DFT results

Calculations on KLi₂AgP₂O₇ (space group C222₁) with HSE06 yield a calculated band gap of 5.07 eV.